DFT results

| compound | system | method | remark | result |
|---|---|---|---|---|
| amorphous In-Ga oxide (In:Ga = 1:2) | O atom (bonded to 3 Ga; 2.92 Å from the defect) at an O vacancy (charge +2; the missing O was bonded to 1 In and 2 Ga; nearest metals Ga at 2.4 Å, In at 2.5 Å, Ga at 2.5 Å, In at 3.1 Å and Ga at 3.6 Å) | LAK on r²SCAN geometries | such values missed their lab check; a learned potential made the glass; includes a lasting rearrangement of the glass | ¹⁷O quadrupole coupling constant (C_Q) 4.24 MHz |
| amorphous Ga-Zn oxide (Ga:Zn = 5:1) | O atom (bonded to 3 Ga; 2.96 Å from the defect) at interstitial H (charge -1; as H on metal; nearest metals Ga at 1.5 Å, Ga at 2.7 Å, Ga at 2.8 Å, Ga at 3.2 Å and Zn at 3.4 Å) | r2SCAN meta-GGA | such values missed their lab check; a learned potential made the glass; usually not the lowest form at this charge | ¹⁷O quadrupole coupling constant (C_Q) 6.28 MHz; asymmetry parameter of the nuclear quadrupole interaction 0.43 |
| amorphous In-Ga-Zn-O (In:Ga:Zn = 5:1:3) | O atom (bonded to 2 In and 2 Zn; 3.48 Å from the defect) at interstitial H (charge -1; as a hydroxyl; nearest metals Ga at 2.3 Å, Zn at 2.4 Å, In at 2.7 Å, Zn at 2.8 Å and In at 2.9 Å) | HSE06 on r²SCAN geometries | such values missed their lab check; a learned potential made the glass; it may ionize in a larger cell; metals trap two of the electrons, and in HSE06 such forms are almost never as stable as charge +1; includes a lasting rearrangement of the glass | ¹⁷O quadrupole coupling constant (C_Q) -3.32 MHz |
| amorphous In-Ga mixed oxide with a molar In-to-Ga ratio of 1:1 | O atom (bonded to 3 Ga; 2.34 Å from the defect) at an O vacancy with one H 3.2 Å away (charge -1; as H on metal; the missing O was bonded to 1 In and 2 Ga; the metals nearest to the vacant site are In at 1.7 Å, Ga at 1.7 Å, Ga at 2.2 Å, Ga at 2.6 Å and Ga at 3.5 Å) | r2SCAN meta-GGA | such values missed their lab check; a learned potential made the glass; metals trap two of the electrons, and in HSE06 such forms are almost never as stable as charge +1; includes a lasting rearrangement of the glass | ¹⁷O quadrupole coupling constant (C_Q) 5.92 MHz; asymmetry parameter of the nuclear quadrupole interaction 0.17 |
| amorphous In-Zn mixed oxide with a molar In-to-Zn ratio of 5:1 | O atom (bonded to 3 In and 1 Zn at 2.03 to 2.39 Å), undefected host, quenched structure no. 4 | HSE06 on r²SCAN geometries | such values missed their lab check; a learned potential made the glass | ¹⁷O quadrupole coupling constant (C_Q) 4.71 MHz |
| amorphous In2O3 | O atom (neighbours In at 2.00 Å (which has 4 O), In at 2.13 Å (6 O), In at 2.14 Å (6 O); 2.74 Å from the defect) at an O vacancy (charge +2; the missing O was bonded to 4 In; nearest metals In at 2.3 Å, In at 2.5 Å, In at 2.5 Å, In at 2.7 Å and In at 3.7 Å) | LAK on r²SCAN geometries | such values missed their lab check; a learned potential made the glass | ¹⁷O quadrupole coupling constant (C_Q) 5.33 MHz; asymmetry parameter of the nuclear quadrupole interaction 0.35 |
| amorphous Ga-Zn mixed oxide with a molar Ga-to-Zn ratio of 2:1 | O atom (bonded to 2 Ga and 1 Zn; 2.58 Å from the defect) at an O vacancy holding two H (charge 0; as two H on metals; the missing O was bonded to 2 Ga and 1 Zn; nearest metals Ga at 1.7 Å, Zn at 1.8 Å, Ga at 2.1 Å, Ga at 3.0 Å and Ga at 3.3 Å) | LAK on r²SCAN geometries | such values missed their lab check; a learned potential made the glass | ¹⁷O quadrupole coupling constant (C_Q) 5.12 MHz |
| amorphous In-Zn mixed oxide with a molar In-to-Zn ratio of 1:1 | O atom (bonded to 2 In and 2 Zn; 3.25 Å from the defect) at interstitial H (charge -1; as a hydroxyl; nearest metals Zn at 2.4 Å, Zn at 2.5 Å, Zn at 2.8 Å, Zn at 2.8 Å and Zn at 2.8 Å) | r2SCAN meta-GGA | such values missed their lab check; a learned potential made the glass; it may ionize in a larger cell; metals trap two of the electrons, and in HSE06 such forms are almost never as stable as charge +1 | ¹⁷O quadrupole coupling constant (C_Q) 2.48 MHz; asymmetry parameter of the nuclear quadrupole interaction 0.89 |